formula & space group & case & functional & remark & γ$_{surf}$ [J/m2] \\
\hline
AsS$_2$ (21$\bar{2}$) surface & P2$_1$, No. 4 & - & r2SCAN+rVV10 & - & 0.22 \\
SbTe$_2$ (10$\bar{1}$1) surface & P$\bar{3}$m1, No. 164 & - & r2SCAN+rVV10 & perhaps lowered by a distortion & 0.26 \\
Mn$_6$CoOs (111) surface & Cmmm, No. 65 & - & r²SCAN & - & 2.27 \\
MnPd$_4$Au$_3$ (213) surface & I4/mmm, No. 139 & - & r²SCAN & - & 1.46 \\
Cd$_3$Te$_2$Se (100) surface & Imm2, No. 44 & - & r2SCAN+rVV10 & - & 0.39 \\
RuIr$_2$Te$_6$ (001) surface & C2/m, No. 12 & - & r²SCAN & - & 0.08 \\
Ag$_2$CdSiTeS$_3$ (001) surface & Cm, No. 8 & differently terminated & r2SCAN+rVV10 & may be polar & 0.97 \\
Ti$_4$NbGe$_3$ (0001) surface & P$\bar{3}$1m, No. 162 & - & r²SCAN & - & 1.87 \\